elementary step H₂* → 2 H* on CoSi₂(110) with mixed Co/Si termination by optB88-vdW//rev-vdW-DF2 (remark: the same calculation in rev-vdW-DF2 missed its lab check) → Ea from the adsorbed reactant 0.25 eV, transition-state energy relative to the gas-phase reactant -0.12 eV
reaction Ir(MeCp)(chd)* → Ir(cyclo[CH2CHCHCHCHCH])(MeCp)* + H* on Ir(111) precovered with 5.0 O per nm², 1.61 nm² cell, chd: 1,3-cyclohexadiene by optB88-vdW//rev-vdW-DF2 (remark: the same calculation in rev-vdW-DF2 missed its lab check on clean surfaces' barriers) → Ea from the adsorbed reactant 0.38 eV, TS energy shift, covered minus clean surface, gas-referenced -0.36 eV
surface reaction CH₃CHCH₂(ads) → CH₂CHCH₂(ads) + H(ads) on Co/Si-terminated CoSi(100) with 15.4 Si adatoms per nm², in-plane cell area 1.17 nm² by optB88-vdW//rev-vdW-DF2 (remark: the same calculation in rev-vdW-DF2 missed its lab check on clean surfaces' barriers; the surface itself rearranges; the barrier may be too high, as the path starts above the reactants' lowest state; the layer rearranges into a higher form than its reference, and a lower one may exist) → Ea from the adsorbed reactant 1.75 eV
N(CH₃)₃ loss from AlH₃(N(CH₃)₃)* to give AlH₃* + N(CH₃)₃* on rhodium (111) by RPBE//rev-vdW-DF2 (remark: it probably has a faster way to split) → Ea from the adsorbed reactant 1.54 eV, transition-state energy relative to the gas-phase reactant -1.30 eV